Simulation summary

We ran scalar-relativistic MP2 on an isolated neutral S–Cu atom pair (lowest electronic state found, classical scattering by the repulsive part of the potential, by centre-of-mass energy) (remark: not checked against measurements; less sure, as one determinant describes the pair poorly) and found that its momentum-transfer cross section (at 3000 eV) is 0.443 Å².

We ran r2SCAN+rVV10 on Hf0.25Zr0.75O2 in the tetragonal P42/nmc phase with 6.25% germanium substitution on the cation sublattice (stress-free, one quasi-random Zr23Hf7Ge2O64 cell) (remark: this method missed its lab check; the cell is held, and may deform if free) and found that its mean static permittivity (at fixed strain) is 44.4, its lowest principal static permittivity (at fixed strain) is 18.8, its middle principal static permittivity (at fixed strain) is 53.5 and its highest principal static permittivity (at fixed strain) is 61.0.

We ran transition-state theory with Eckart tunneling on ωB97M-V//ωB97X-D3(BJ) on the gas-phase reaction Hf(N(CH3)2)4 + SiH3NHSiH3 → Hf(N(SiH3)2)(N(CH3)2)3 + HN(CH3)2 (second reactant: a molecular model of an imide bridge; surface modeled: silicon nitride) (remark: not checked against measurements; overstated, as the saddle lies below the reactants) and found that its log10 of the rate constant in cm³ molecule⁻¹ s⁻¹ (100 °C, high-pressure limit) is -15.9, its log10 of the rate constant in cm³ molecule⁻¹ s⁻¹ (200 °C, high-pressure limit) is -16.0, its log10 of the rate constant in cm³ molecule⁻¹ s⁻¹ (300 °C, high-pressure limit) is -16.0 and its log10 of the rate constant in cm³ molecule⁻¹ s⁻¹ (400 °C, high-pressure limit) is -15.9.

When an In atom (bonded to 6 O at 2.17 to 2.25 Å) in In-Ga-Zn oxide (amorphous, 10:1:1 metal atomic ratio) (defect-free, quenched sample 4) is calculated with r2SCAN with semicore states (remark: such values missed their lab check, which had only other elements; a learned potential made the glass), the quadrupole coupling C_Q of ¹¹⁵In is 181 MHz.

We ran ωB97M(2)//PBE0-D3(BJ) on the gas-phase reaction BiH2(NEt2) → BiH2(NHEt) + C2H4 (remark: not checked against measurements) and found that its activation enthalpy at 298 K (one step) is 246.5 kJ/mol.

When a fluorine interstitial defect neighboring a hydrogen interstitial defect (F_i–H_i) in monoclinic zirconia [P21/c, #14] (charge -1, spin 1/2, about C1 symmetry, nucleus: Zr with 7 O at 2.05 to 2.28 Å, 5.74 Å from the atom with the most spin) is calculated with PBEsol on HSE06 geometries (remark: hardly checked against measurements for such a metal; this charge is never the stable one; much of the isotropic part may be the PAW potential's error; the isotropic part is numerically unsure by about 3 MHz; the orbital term is left out, and may be large; the isotropic part lacks core polarization), the isotropic ⁹¹Zr hyperfine coupling a is -7.24 MHz.

When the reaction O-H* + MoO2Cl2 → O-MoO2Cl* + HCl at a full inhibitor layer of tris(dimethylamino)(methyl)silane (bound by SiMe(NMe2)3 + H* → SiC5H15N2* + C2H7N; 1.8 per nm²), less one molecule per cell, on amorphous Al2O3 surface with an OH density of 7.2 nm⁻² (1.11 nm² cell, gas at 10 Pa) is calculated with transition-state theory on r2SCAN+rVV10 (remark: not checked against measurements; one patch of a glass that a learned potential made; other bonds change too; the slab has a lower form; with estimated vibrations), the log10 of the rate constant of desorption of the gaseous product in s⁻¹ (400 °C) is 10.5 and the log10 of the reaction probability per collision (400 °C) is 0.0.

When Mo(CH3C(CH2)(CH3)N)((CH3)3CN)Cl2 adsorbed on Mo(110) precovered with 6.8 N per nm² (1.75 nm² cell) is calculated with r2SCAN+rVV10//rev-vdW-DF2 (remark: the same calculation in rev-vdW-DF2 missed its lab check on clean surfaces; the surface itself rearranges; the layer rearranges into a higher form than its reference, and a lower one may exist), the formation energy (against Mo(s), CH4(g), NH3(g), HCl(g) and H2(g)) is 2.75 eV and the change in adsorption energy from the clean surface (positive if weaker) is 2.74 eV.